DFT results

Q: What does optB88-vdW//rev-vdW-DF2 give for the reaction Ni(CH3N(CH3)CH2C(CH3)O)(dmap)* → Ni(dmap)* + CH3N(CH3)CH2C(CH3)O* on Al/Ni-terminated NiAl(110) (dmap: 1-dimethylamino-2-propoxide) (remark: this method puts whole depositions too far uphill)?
A: The reaction energy with each species adsorbed separately is -0.23 eV.

Q: What does r2SCAN+rVV10 give for the reaction O-H* + InMe3 → O-InMe2* + CH4 (first ligand exchange) on hydroxylated anatase TiO2(001) (4.7 terminal OH nm⁻²) (1.28 nm² cell) (remark: not checked against measurements; other bonds change too)?
A: The reaction energy with both reactants and products at infinite separation is -2.01 eV, the reaction energy ΔE, separated reactants → adsorbed products (before desorption) is -2.08 eV and the desorption energy of the gas-phase product is 0.07 eV.

Q: What does r2SCAN+rVV10 give for the reaction MoO2Cl2 → MoO2Cl* + Cl* (dissociative adsorption) on clean (111) surface of Ni (0.83 nm² cell) (remark: not checked against measurements)?
A: The ΔE_rxn from the separated reactants to the product is -2.91 eV and the reaction energy for the lowest-energy site found, from separated reactants to product is -3.10 eV.

Q: What does r2SCAN+rVV10//rev-vdW-DF2 give for the conversion of adsorbed AlH(CH3)2Cl and adsorbed RuCl(CO)3 into adsorbed Ru(CH3)Cl(CO)3 and adsorbed AlH(CH3)Cl on Al-terminated RuAl(100) (remark: this method puts whole depositions too far uphill)?
A: The reaction energy with each species adsorbed separately is 0.93 eV.

Q: What does r2SCAN+rVV10 give for the reaction [C2H3O2]* + Ti(NMe2)4 → NMe2* + [C2H3O2]Ti(NMe2)3 (Ti(NMe2)4 = tetrakis(dimethylamido)titanium) at a full inhibitor layer of acetic acid (bound by AcOH + OH* → C2H3O2* + H2O; 3.4 per nm²) on amorphous SiO2 surface with an OH density of 4.1 nm⁻² (1.45 nm² cell) (remark: not checked against measurements; one patch of a glass that a learned potential made; the slab has a lower form)?
A: The reaction energy to the adsorbed products, relative to the separated reactants is -0.20 eV.

Q: What does r2SCAN+rVV10//rev-vdW-DF2 give for the reaction acac* → CH3CCHC(CH3)O* + O* on Al/Rh-terminated RhAl(110) (acac: acetylacetonate) (remark: not checked against measurements)?
A: The reaction energy with each species adsorbed separately is -0.17 eV.

Q: What does rev-vdW-DF2//r2SCAN+rVV10 give for the reaction Hf(MeCp)2Me(OMe) → Hf(MeCp)2(OMe)* + Me* (Hf(MeCp)2Me(OMe) = methoxo(methyl)bis(methylcyclopentadienyl)hafnium) at a full inhibitor layer of 3-hexyne (bound by hexyne → C6H9* + ½ H2; 3.2 per nm²) on bare Ru(0001) (1.57 nm² cell) (remark: not checked against measurements; a product has no bond to the surface, and might desorb)?
A: The reaction energy to the adsorbed products, relative to the separated reactants is 0.47 eV.

Task: estimate the RPBE//rev-vdW-DF2 result for the dissociation of Ta((CH3)3CN)* into Ta* and (CH3)3CN* on Al-terminated Al3Ta(110) (remark: this method puts whole depositions too far uphill).
Answer: reaction energy with each species adsorbed separately 1.04 eV

Q: What does RPBE//rev-vdW-DF2 give for cyclo[C(CHCH2)CHCHCHCH]_ad + O_ad → cyclo[C(CHCH)CHCHCHCH]_ad + OH_ad on the (111) surface of Rh (remark: not checked against measurements)?
A: The reaction energy with each species adsorbed separately is 0.42 eV.

Task: estimate the r2SCAN+rVV10//rev-vdW-DF2 result for the reaction Ni(iPr-amd)2* → Ni(iPr-amd)* + iPr-amd* on Si-terminated NiSi2(111) (iPr-amd: N,N'-diisopropylacetamidinate) (remark: this method puts whole depositions too far uphill).
Answer: reaction energy with each species adsorbed separately -2.03 eV

Q: What does RPBE//rev-vdW-DF2 give for the CHCCHCHCO* fragmentation step giving CCHCHCO* + CH* on an Mo(110) slab (remark: not checked against measurements)?
A: The reaction energy with each species adsorbed separately is -0.21 eV.

Task: estimate the ωB97M-V//r2SCAN+rVV10 with a CCSD(T) cluster correction result for the reaction Cl* + SiH4 → H* + SiH3Cl on Si(100)-(2×1), with one Cl on each dimer atom (1.18 nm² cell) (remark: not checked against measurements).
Answer: reaction energy to the fully separated products, referenced to the separated reactants -0.03 eV

Q: What does optB88-vdW//rev-vdW-DF2 give for CH2C(CH2)O(ads) → CH2C(CH)O(ads) + H(ads) on the Ir(111) surface (remark: not checked against measurements)?
A: The reaction energy with each species adsorbed separately is 0.60 eV.

Task: estimate the r2SCAN+rVV10//rev-vdW-DF2 result for the decomposition of chemisorbed or physisorbed CH2OH to surface-bound HCHO and H on Al/Co-terminated CoAl(110) (remark: not checked against measurements; the slab's lower magnetic state isn't used).
Answer: reaction energy with each species adsorbed separately -1.13 eV

Task: estimate the optB88-vdW//rev-vdW-DF2 result for *CH3C(N)NC(CH2)O + *O → *CH3C(N)NC(CH)O + *OH on Cu(111) (remark: not checked against measurements).
Answer: reaction energy with each species adsorbed separately 0.31 eV

Task: estimate the optB88-vdW//r2SCAN+rVV10 result for the reaction [S]* + HfCpCl3 → Cl* + [S]Hf(C5H5)Cl2* (HfCpCl3 = trichloro(cyclopentadienyl)hafnium) at a full inhibitor layer of butanethiol (bound by BuSH → C4H9* + S* + ½ H2; 2.7 per nm²) on W(110) (clean surface) (1.48 nm² cell) (remark: not checked against measurements; the separated products may be too high).
Answer: reaction energy to the fully separated products, referenced to the separated reactants 3.44 eV